* 1T-TaS2: vdW-DF-cx net moment 0.00 μB per atom
* NaTmW2O8 [#13]: r2SCAN meta-GGA (remark: 4f moments left out) net moment 0.00 μB per atom
* Zr2CoCuSn2 [P3m1]: r2SCAN meta-GGA net moment 0.00 μB per atom
* Pd5GeSb [#123]: r²SCAN+rVV10 net moment 0.00 μB per atom